compound, symmetry, case, theory, remark, surface formation energy [J/m2]
Cu1 Hf1 Ir1 Sc1, F-43m, "(110)-oriented surface, 9.1 Å thick layer", r2SCAN, -, 1.59
Mg2PdBi, P4/mmm, "(110) surface, 7.0 Å film", r²SCAN+SOC, -, 0.59
CdSnBi2, I-42d, "(110) surface, 7.1 Å film", HSE06, doubtful: it includes the strain energy of another functional's geometry, 0.32
Al1 Pt5, P4/mmm, "(110)-oriented surface, 9.8 Å thick layer", PET-OMat-S (machine-learned potential), -, 1.73